Simulation summary

Crystal; System; Theory; Remark; Result
parallel heterobilayer of PtS2 on HfS2 with AbC BcA stacking; stacking notation starts at the bottom, capitals mark anions, common in-plane lattice imposed on the layers; rev-vdW-DF2; not checked against measurements; "electrostatic potential of the top vacuum region relative to the bottom one -37.9 mV; ω_shear (rigid layers) 12.5 cm-1; interlayer breathing frequency ωLB in the rigid-layer model 30.3 cm-1"
a bilayer of WSSe (Se-W-S from the bottom) on MoSe2 midway between AbA BcB and AbA CaC stacking; sites lettered from the bottom, anions in capitals, strained to a common lattice; optB86b-vdW; not checked against measurements; electrostatic potential of the top vacuum region relative to the bottom one -683.9 mV
monolayer HfSe2 on monolayer GaSe in antiparallel AbbA BaC stacking; stacking notation starts at the bottom, capitals mark anions, common in-plane lattice imposed on the layers; optB86b-vdW; not checked against measurements; "electrostatic potential of the top vacuum region relative to the bottom one -7.5 mV; ω_shear (rigid layers) 10.5 cm-1; interlayer breathing frequency ωLB in the rigid-layer model 25.9 cm-1"
parallel heterobilayer of PtSe2 on ZrS2 with AbC BcA stacking; stacking notation starts at the bottom, capitals mark anions, common in-plane lattice imposed on the layers; HSE06-D3(BJ) on r²SCAN+rVV10 geometries; not checked against measurements; electrostatic potential of the top vacuum region relative to the bottom one 27.4 mV
an antiparallel bilayer of PtS2 in AbC AcB stacking; at -2% biaxial strain, sites lettered from the bottom, anions in capitals; optB86b-vdW; not checked against measurements; "electrostatic potential of the top vacuum region relative to the bottom one 97.3 mV; ω_shear (rigid layers) 19.3 cm-1; interlayer breathing frequency ωLB in the rigid-layer model 28.7 cm-1; atom-averaged electrostatic potential of the upper layer minus that of the lower layer 89.9 mV"
a 4-layer stack of H-MoTe2 in AbA BcB AbA BaB stacking; sites lettered from the bottom, anions in capitals; HSE06-D3(BJ) on r²SCAN+rVV10 geometries; not checked against measurements; "electrostatic potential of the top vacuum region relative to the bottom one 0.1 mV; vertical electric polarisation P_2D (upwards taken as positive) 0.001 pC/m"
a bilayer of H-WSTe (S-W-Te from the bottom) on WSe2 in AbA AbA stacking; sites lettered from the bottom, anions in capitals, strained to a common lattice; rev-vdW-DF2; not checked against measurements; electrostatic potential of the top vacuum region relative to the bottom one 1352.0 mV
stack of MoS2, MoS2 and WS2 (bottom to top) in AbA BcB CbC stacking; stacking notation starts at the bottom, capitals mark anions, common in-plane lattice imposed on the layers; HSE06-D3(BJ) on r²SCAN+rVV10 geometries; not checked against measurements; "electrostatic potential of the top vacuum region relative to the bottom one -27.3 mV; vertical electric polarisation P_2D (upwards taken as positive) -0.242 pC/m"
a bilayer of H-MoSTe (S-Mo-Te from the bottom) on MoSe2 midway between AbA BaB and AbA CbC stacking; sites lettered from the bottom, anions in capitals, strained to a common lattice; optB86b-vdW; not checked against measurements; electrostatic potential of the top vacuum region relative to the bottom one 1361.0 mV
a 3-layer stack of WS2 in AbA BcB AbA stacking; sites lettered from the bottom, anions in capitals; HSE06-D3(BJ) on r²SCAN+rVV10 geometries; not checked against measurements; "electrostatic potential of the top vacuum region relative to the bottom one 0.0 mV; vertical electric polarisation P_2D (upwards taken as positive) 0.000 pC/m"
anti-aligned SnS2 bilayer in the AbC AcB registry; atomic planes listed from the bottom, A/B/C for anions and a/b/c for cations; optB86b-vdW; not checked against measurements; "electrostatic potential of the top vacuum region relative to the bottom one 17.6 mV; ω_shear (rigid layers) 20.2 cm-1; interlayer breathing frequency ωLB in the rigid-layer model 32.3 cm-1; atom-averaged electrostatic potential of the upper layer minus that of the lower layer 17.7 mV"
anti-aligned PtSe2 bilayer in the AbC AcB registry; compressive normal stress of 1 GPa across the layers, letters run bottom to top, capital letters denote anions; optB86b-vdW; not checked against measurements; "electrostatic potential of the top vacuum region relative to the bottom one 97.6 mV; ω_shear (rigid layers) 20.9 cm-1; interlayer breathing frequency ωLB in the rigid-layer model 33.2 cm-1; atom-averaged electrostatic potential of the upper layer minus that of the lower layer 83.3 mV"
a parallel bilayer of ZrSe2 on GaSe midway between AbbA BcA and AbbA CaB stacking; sites lettered from the bottom, anions in capitals, strained to a common lattice; rev-vdW-DF2; not checked against measurements; electrostatic potential of the top vacuum region relative to the bottom one -75.7 mV
parallel bilayer of GaSe-type AlS on H-MoTe2 in AbA BccB stacking; stacking notation starts at the bottom, capitals mark anions, common in-plane lattice imposed on the layers; optB86b-vdW; not checked against measurements; "electrostatic potential of the top vacuum region relative to the bottom one 58.8 mV; ω_shear (rigid layers) 18.7 cm-1; interlayer breathing frequency ωLB in the rigid-layer model 33.1 cm-1"
5-layer stack of BN in Ab Bc Cb Ba Ab stacking; atomic planes listed from the bottom, A/B/C for anions and a/b/c for cations; HSE06-D3(BJ) on r²SCAN+rVV10 geometries; not checked against measurements; "electrostatic potential of the top vacuum region relative to the bottom one 232.5 mV; vertical electric polarisation P_2D (upwards taken as positive) 2.059 pC/m"
bilayer 3R-WSe2 with stacking sequence AbA-BcB from bottom to top; anion sites in capitals, lowest plane first, at a biaxial strain of -4%; rev-vdW-DF2 in Quantum ESPRESSO on VASP's geometries; not checked against measurements; electrostatic potential of the top vacuum region relative to the bottom one -34.7 mV
a bilayer of α-In2Se3-type In2S3 (fourfold side down) in AbBcA AcCbA stacking; sites lettered from the bottom, anions in capitals; rev-vdW-DF2; "not checked against measurements; rough, as the gap is nearly or fully closed; a layer's own planes slip at some shifts, so it may keep its form only by symmetry"; electrostatic potential of the top vacuum region relative to the bottom one -2524.0 mV
a parallel bilayer of boron phosphide on MoS2 midway between AbA Bc and AbA Ca stacking; sites lettered from the bottom, anions in capitals, strained to a common lattice; optB86b-vdW; not checked against measurements; electrostatic potential of the top vacuum region relative to the bottom one 220.0 mV
stack of MoSe2, MoSe2 and WSe2 (bottom to top) in AbA BcB AbA stacking; stacking notation starts at the bottom, capitals mark anions, common in-plane lattice imposed on the layers; HSE06-D3(BJ) on r²SCAN+rVV10 geometries; not checked against measurements; "electrostatic potential of the top vacuum region relative to the bottom one 26.8 mV; vertical electric polarisation P_2D (upwards taken as positive) 0.237 pC/m"
bilayer of H-WSTe (Te-W-S from the bottom) on MoSe2 in AbA BcB stacking; stacking notation starts at the bottom, capitals mark anions, common in-plane lattice imposed on the layers; optB86b-vdW; not checked against measurements; "electrostatic potential of the top vacuum region relative to the bottom one -1279.2 mV; ω_shear (rigid layers) 14.3 cm-1; interlayer breathing frequency ωLB in the rigid-layer model 26.6 cm-1"
bilayer of WSSe (Se-W-S from the bottom) on MoSSe (S-Mo-Se from the bottom) midway between AbA BcB and AbA CaC stacking; stacking notation starts at the bottom, capitals mark anions, common in-plane lattice imposed on the layers; rev-vdW-DF2; not checked against measurements; electrostatic potential of the top vacuum region relative to the bottom one 54.0 mV
parallel bilayer of SnSe2 on GaSe in AbbA AbC stacking; stacking notation starts at the bottom, capitals mark anions, common in-plane lattice imposed on the layers; optB86b-vdW; not checked against measurements; electrostatic potential of the top vacuum region relative to the bottom one -81.0 mV
4-layer MoSe2 slab with the stacking sequence AbA BcB CbC BcB; atomic planes listed from the bottom, A/B/C for anions and a/b/c for cations; HSE06-D3(BJ) on r²SCAN+rVV10 geometries; not checked against measurements; "electrostatic potential of the top vacuum region relative to the bottom one -47.3 mV; vertical electric polarisation P_2D (upwards taken as positive) -0.419 pC/m"
parallel bilayer of MgCl2 on H-MoTe2 midway between AbA BcA and AbA CaB stacking; stacking notation starts at the bottom, capitals mark anions, common in-plane lattice imposed on the layers; HSE06-D3(BJ) on r²SCAN+rVV10 geometries; not checked against measurements; electrostatic potential of the top vacuum region relative to the bottom one 129.2 mV
bilayer of WSSe (S-W-Se from the bottom) on WSe2 in AbA AbA stacking; stacking notation starts at the bottom, capitals mark anions, common in-plane lattice imposed on the layers; optB86b-vdW; not checked against measurements; electrostatic potential of the top vacuum region relative to the bottom one 670.4 mV
an antiparallel bilayer of SnS2 on H-MoTe2 midway between AbA BaC and AbA CbA stacking; sites lettered from the bottom, anions in capitals, strained to a common lattice; HSE06-D3(BJ) on r²SCAN+rVV10 geometries; not checked against measurements; electrostatic potential of the top vacuum region relative to the bottom one -36.3 mV
anti-aligned HfS2 bilayer in the AbC AcB registry; anion sites in capitals, lowest plane first, at a biaxial strain of +4%; rev-vdW-DF2; not checked against measurements; "electrostatic potential of the top vacuum region relative to the bottom one 2.7 mV; ω_shear (rigid layers) 13.7 cm-1; interlayer breathing frequency ωLB in the rigid-layer model 31.0 cm-1; atom-averaged electrostatic potential of the upper layer minus that of the lower layer -1.7 mV"
an antiparallel bilayer of SnSe2 on ZrSe2 in AbC CbA stacking; sites lettered from the bottom, anions in capitals, strained to a common lattice; rev-vdW-DF2; not checked against measurements; electrostatic potential of the top vacuum region relative to the bottom one 72.5 mV
a parallel bilayer of PtS2 on H-MoTe2 in AbA AbC stacking; sites lettered from the bottom, anions in capitals, strained to a common lattice; optB86b-vdW; not checked against measurements; electrostatic potential of the top vacuum region relative to the bottom one -159.7 mV
bilayer α-In2Se3 with AbBcA BaCcB stacking (tetrahedral sides facing away from each other); atomic planes listed from the bottom, A/B/C for anions and a/b/c for cations; HSE06-D3(BJ) on r²SCAN+rVV10 geometries; "not checked against measurements; a layer's own planes slip at some shifts, so it may keep its form only by symmetry"; electrostatic potential of the top vacuum region relative to the bottom one 13.2 mV
parallel bilayer of SnS2 on HfS2 midway between AbC AbC and AbC BcA stacking; stacking notation starts at the bottom, capitals mark anions, common in-plane lattice imposed on the layers; rev-vdW-DF2; not checked against measurements; electrostatic potential of the top vacuum region relative to the bottom one -30.2 mV
bilayer of GaSe-type In2SSe (Se-In-In-S from the bottom) on InSe in AbbA BccB stacking; stacking notation starts at the bottom, capitals mark anions, common in-plane lattice imposed on the layers; HSE06-D3(BJ) on r²SCAN+rVV10 geometries; not checked against measurements; electrostatic potential of the top vacuum region relative to the bottom one -185.7 mV